Simulation summary

- IrCo$_{2}$Cu$_{2}$Al (Imm2): DFT-HSE06 (remark: doubtful) heat of formation -0.14 eV per atom
- Sn$_{5}$Se$_{6}$ (R-3m): vdW-DF2 heat of formation -0.42 eV per atom
- CoVO$_{4}$ (P2/c): BLYP (remark: doubtful: it includes the strain energy of another functional's geometry) heat of formation -1.93 eV per atom
- Ta2WSi2C5 (P3m1): DFT-HSE06 (remark: doubtful: it includes the strain energy of another functional's geometry) heat of formation 0.15 eV per atom